DFT results

crystal, case, method, long-wave refractive index by independent particles, long-wave birefringence by independent particles
ν-DyBO3, "gap: HSE06, wavelength: 589, thickness: 500", "r²SCAN with independent particles and HSE06's gap, at long wavelengths", 1.799, 0.098